the gas-phase reaction CoCl2(NHMe2) → CoCl2 + HNMe2 by CCSD(T)//PBE0-D3(BJ) -> bond dissociation enthalpy at 298 K 135.4 kJ/mol